First-principles data

Compound, Space group, Case, Theory, Remark, Result
abstraction TS for WO2Cl2(g) + SiCl3(g) → WO2Cl(g) + SiCl4(g), -, doublet-state reaction, ωB97X-D3(BJ), -, magnitude of the imaginary wavenumber 50 1/cm; bond length d_W–Si of the additional bond between the two reacting species 2.78 Å; MBO(W–Si) for the additional bond between reactants 1 and 2 0.42; Σq_Hirshfeld (atoms of reactant 1) -0.13 e; net spin population (α − β) on the first reactant moiety 0.67
the gas-phase protolysis W(CH3)5F + HF → W(CH3)4F2 + CH4, -, -, transition-state theory with Eckart tunneling on ωB97M-V//ωB97X-D3(BJ), this method missed its lab check on rates, log10(k∞/k_coll) at 100 °C -7.8; log10(k∞/k_coll) at 200 °C -7.3; log10(k∞/k_coll) at 300 °C -6.9; log10(k∞/k_coll) at 400 °C -6.6
a-Ga2O3, -, "O atom (bonded to 3 Ga; 3.39 Å from the defect) at an O vacancy (charge 0; the missing O was bonded to 4 Ga; nearest metals Ga at 2.0 Å, Ga at 2.1 Å, Ga at 2.3 Å, Ga at 2.3 Å and Ga at 3.1 Å)", LAK on r²SCAN geometries, such values missed their lab check; a learned potential made the glass, C_Q (e²qQ/h) of ¹⁷O 2.67 MHz
Q³ α-cristobalite SiO2(101) surface (4.9 SiOH nm⁻²), -, "band of the antisymmetric Si-O stretch of O bonded to Mg and two Si (one mode per cell) at the reacting site after the step Mg-O-H* + HfCl4 → Mg-O-HfCl3* + HCl (earlier: MgCp2 binds at O-H and loses Cp as CpH, then H2O replaces the grafted group's Cp with OH, releasing CpH), 1.6 nm² supercell", r²SCAN+rVV10, not checked against measurements; the product may have lower forms, IR intensity per cell with the field normal to the surface 32 km/mol
SiC (silicon carbide), P63mc, "Ge_Si at the C-core 30° Shockley partial in the basal plane, 4H polytype, Burgers vector 1/3⟨1-100⟩, line along ⟨11-20⟩, glide plane (0001), core structure: glide set, with its core atoms paired along the line, one defect per 12.3 Å of line", dielectric-dependent r²SCAN hybrid on r²SCAN geometries, the same calculation in r2SCAN missed its lab check in Si, "Eb to the dislocation (q = 0, Eb > 0 attractive) 0.25 eV"
Pd substituting for one Rh atom 0.7 Å beneath the stepped Rh(211) surface, -, -, RPBE on rescaled rev-vdW-DF2 geometries, the same calculation in rev-vdW-DF2 missed its lab check on pure metals, "ΔE_sub (Pd from Pd(s), Rh to Rh(s)) -0.09 eV; solute segregation energy (zero at the corresponding site 4.5 Å deep, negative where this site is more stable) -0.40 eV"
bare GaAs(110), -, "surface Ga atom (bonded to 2 As, and to O of the adsorbate; 0.5 Å below the adsorbate-free surface's top heavy atom) beside reacted H2O2 (split into H2O (on Ga) and O (on As and Ga)), coverage 0.74 per nm²", r²SCAN+rVV10, other products may be lower, d_min(Ga–As) 2.37 Å; longest Ga–As bond length 2.39 Å; Ga(surface)-O(adsorbate) bond distance 1.82 Å
H interstitial in amorphous Ga-Sn-O (Ga:Sn = 1:1), -, -, HSE06 hybrid DFT, "a learned potential made the glass; not checked against measurements; leaves out levels buried in the valence band; some of its traps are shallow in r2SCAN, and may ionise in a larger cell", "std. dev. over sites of the occupied Kohn-Sham defect eigenvalue, charge -1, hydroxyl adjacent to two trapped electrons 0.44 eV"
perovskite phase of GdScO3, -, "(110) film, +2% biaxial epitaxial strain, Pnma", DFT (PBEsol), not checked against measurements, "lowest non-acoustic phonon frequency at the gamma point (20-atom cell, LO-TO splitting omitted) 83 1/cm; maximum optical phonon frequency at Γ (20-atom cell, LO–TO splitting neglected) 660 1/cm"
zircon (ZrSiO4), -, "oxygen vacancy paired with the silicon vacancy (VO–VSi), charge -1, spin 1/2, about C1 symmetry, nucleus: Zr with 8 O at 1.92 to 2.38 Å, 4.51 Å from the atom with the most spin", DD-PBE0 on HSE06 geometries, this charge is never the stable one; the isotropic part is numerically unsure by about 3 MHz; the isotropic part lacks core polarization, isotropic ⁹¹Zr HFCC -3.81 MHz
Nb4N3, I4/mmm, interstitial silicon atom (Si_i), r2SCAN meta-GGA, not checked against measurements, heat of solution of Si from bulk silicon 3.23 eV
gaseous Si2Br6, -, name: hexabromodisilane, binary-encounter-Bethe (BEB) theory on G0W0 levels//ωB97X-D3(BJ), not checked against measurements, total electron ionization cross section at 100 eV 28.6 Å²; total electron ionization cross section at 200 eV 21.2 Å²; total electron ionization cross section at 500 eV 11.7 Å²; total electron ionization cross section at 1000 eV 6.95 Å²